First-principles data

B1 CaO, NM calculation by r2SCANh => formation energy -3.22 eV per atom [observed: CaO (Fm-3m): formation enthalpy = -634.7 kJ/mol (298 K, calorimetry)]
TlDySe2 (R-3m, No. 166) by r2SCANh => formation energy -1.66 eV per atom
Gd8MnAl7O24 (P-1, No. 2) by HSE06 => formation energy -3.31 eV per atom
CsTl3Bi2 (Cmmm) by r2SCAN+rVV10 => formation energy -0.05 eV per atom
BaSm2PtO5 (P4/mbm, No. 127) by r²SCAN => formation energy -2.92 eV per atom
Cu3Be (P4/mmm, No. 123) by r²SCAN => formation energy -0.05 eV per atom
Ir2Si3 (P6_3/mmc, No. 194) by r²SCAN => formation energy -0.57 eV per atom
InSb4Te7 (P-3m1, No. 164) by r2SCAN+rVV10 => formation energy -0.17 eV per atom
Rb7Na4LiCe4F24 (P1, No. 1) by r2SCAN+U => formation energy -3.52 eV per atom
Tl2CdTe2 (Ibam, No. 72) by r²SCAN => formation energy -0.41 eV per atom
Sr3OTe2 (C2/c, No. 15) by r²SCAN => formation energy -2.31 eV per atom
Cu2Zn (P-3m1) by r²SCAN => formation energy -0.04 eV per atom
SnIrO4 (Cmmm, No. 65) by r²SCAN => formation energy -1.31 eV per atom
V6IrSi (F4132) by r²SCAN => formation energy -0.54 eV per atom
Sr24CrW7O48 (P-1, No. 2) by r2SCANh => formation energy -2.92 eV per atom
CaCu32Hg15O64 (I-4) by r2SCAN+U => formation energy -0.60 eV per atom
Bi6VO12 (R-3) by r²SCAN => formation energy -1.43 eV per atom
GePN3 (P21) by r2SCAN+rVV10 => formation energy -0.33 eV per atom
FeIn3 (P4_2/mnm, No. 136) by LDA => formation energy 0.01 eV per atom
Mn2Ti3O8 (C2/m, No. 12) by HSE06 => formation energy -2.83 eV per atom
thortveitite-type Ca2As2O7 by r²SCAN => formation energy -2.26 eV per atom
In2TeS2 (Cc, No. 9) by r2SCAN+rVV10 => formation energy -0.59 eV per atom
ReCu3Si8P12 (P1, No. 1) by r²SCAN => formation energy -0.18 eV per atom
RuBe3 (I4/mmm, No. 139) by r²SCAN => formation energy -0.35 eV per atom